Simulation summary

According to GGA-PBE, a sheet of Ta2NbSnTe4Se4 (remark: doubtful: the cell and its end members may not have kept one structure) has an energy of mixing from TaNbTe2Se2 and TaSnTe2Se2 as such sheets of 45.44 meV/atom.